At the LDA level, Mn2FeSi (space group Fm-3m) (remark: not the ground state) shows a cell volume per atom of 10.3 A^3/atom.